First-principles data

SiC in No. 186, C-site Cl impurity at the basal 30° Shockley partial dislocation with Si core, 4H polytype, Burgers vector 1/3⟨1-100⟩, line along ⟨11-20⟩, glide plane (0001), core structure: glide set, with its core atoms paired along the line, one defect per 12.3 Å of line
functional: r2SCAN meta-GGA
remark: not checked against measurements
charge transition level ε(+3/+2) at the dislocation core, relative to the bulk VBM: 1.32 eV
charge transition level ε(+2/+1) at the dislocation core, relative to the bulk VBM: 1.41 eV
charge transition level ε(+1/0) at the dislocation core, relative to the bulk VBM: 2.08 eV
charge transition level ε(+3/+2) in the bulk, relative to the VBM: 1.36 eV
charge transition level ε(+2/+1) in the bulk, relative to the VBM: 1.81 eV
charge transition level ε(+1/0) in the bulk, relative to the VBM: 2.05 eV